Calculated properties

Compound	Space group	Case	Theory	Result	measured
BaSr4Mg	Amm2, No. 38	-	r²SCAN	mean atomic volume 51.0 A^3/atom	-
C4H7BrINTe2	Cc, No. 9	at 6 GPa	DFT-LDA	hole effective mass mh* harmonically averaged over directions 1.691 m₀	-
Cd3Zn3S2Se4	Cm	-	HSE	E_form -0.80 eV/atom	-
Sc6Si2BC	C2/m, No. 12	-	r²SCAN	mean atomic volume 18.1 A^3/atom	-
Hf5BSn3	P6_3/mcm, No. 193	-	GGA-PBEsol	mean density of states in a window of roughly ±0.4 eV centred on EF 0.533 states/eV per atom	-
HfZrSnS6	R-3, No. 148	-	r²SCAN+rVV10	E_form -1.38 eV/atom	-
Pd2Cu3	I4/mmm, No. 139	-	GGA-PBEsol	mean atomic volume 12.7 A^3/atom	-
Ag2ZnSiS4	Pc	+1.5% uniaxial strain along [001]	r²SCAN-L	calculated minimum direct energy gap 2.087 eV	unstrained Ag2ZnSiS4 (monoclinic, Pc): band gap 3.28 eV (direct)
CuScSe2	P3m1, No. 156	-	GGA-PBEsol	E_form -1.11 eV/atom	-
MgV2ZrO6	R3, No. 146	spins alternating (10-10) planes	HSE	calculated bandgap energy 2.85 eV	-
Ti4AsSb2Bi	P2/m	-	MACE-MPA-0 (machine-learned potential)	E_form -0.37 eV/atom	-
Ti2V2C3	C2/m, No. 12	-1.5% biaxial strain in the (001) plane	PET-MAD-S 1.6 (machine-learned potential)	mean atomic volume 10.5 A^3/atom	-